Simulation summary

With HSE, we obtain for an O vacancy with added H near the interface of amorphous HfO2 on amorphous InGaZn4O7 (0.9 Å into the amorphous InGaZn4O7 from interface 2) (remark: one site in one model; the passivant doesn't stay bonded at the defect; a nearby site is lower; a lower state of another sort isn't counted; includes a wider rearrangement of the stack; not checked against measurements) an Eb (positive if bound) vs. interstitial H 5.8 Å into amorphous InGaZn4O7, EF at the conduction band minimum of amorphous InGaZn4O7 of 0.99 eV.